{"formula": "MgHg2S3", "sg": "Cmc21", "xc": "DFT-HSE06", "a-axis length [Å]": 12.37, "cell parameter along the b axis [Å]": 7.141, "unit-cell parameter c [Å]": 6.739, "density [g/cm^3]": 5.823, "average nearest-neighbor distance ⟨dNN⟩ [Å]": 2.488, "minimum nearest-neighbour distance [Å]": 2.453}
{"formula": "YNi2Ga", "sg": "R-3m", "case": "(10-10) slab, 11.8 Å thin film", "xc": "DFT-PBEsol", "density of electronic states g(E) within roughly 0.2 eV on either side of the Fermi level [states/eV per atom]": 0.629}
{"formula": "SnAsTe3", "case": "arsenic-site lead (PbAs) in a sheet, 1 of 7 replaced", "xc": "DFT-HSE06", "remark": "doubtful: the cells may differ in a second way, such as a distortion that only some of them made, so their differences needn't come from the stated change", "energy of substitution [eV]": -0.86}
{"formula": "Sc4ZrN4", "sg": "I4/m", "case": "(001) slab, 8.9 Å thin film", "xc": "DFT-r2SCAN", "work function [eV]": 2.44}
{"formula": "RbAu3Sn", "sg": "R3m", "xc": "DFT-r2SCAN", "a-axis length [Å]": 7.148, "unit-cell parameter c [Å]": 9.589, "density [g/cm^3]": 9.335, "average nearest-neighbor distance ⟨dNN⟩ [Å]": 2.836, "average bond length from Sn to its 6 closest atoms [Å]": 2.740}
{"formula": "TiIrSi", "sg": "P31m", "case": "neutral titanium on the iridium site (TiIr), pure-element reservoirs, 27-atom supercell", "xc": "DFT-PBEsol", "E_form [eV]": 0.89}
{"formula": "H2Cu3O2F4", "sg": "P21/c", "case": "oxygen-site sulfur (SO), 1 of 8 replaced", "xc": "DFT-PBEsol", "remark": "not the ground state; doubtful: the moment doesn't fit the electron count, so bands are partly filled on this k-mesh", "total spin moment ms of the cell [Bohr magnetons]": 11.65, "largest on-site spin moment [Bohr magnetons]": 0.697}
{"formula": "Pd2Au7", "sg": "P-31m", "case": "gold-site nickel (NiAu) (next to 6 Au and 6 Pd), 1 of 21 replaced", "xc": "DFT-PBEsol", "energy of substitution [eV]": 0.60}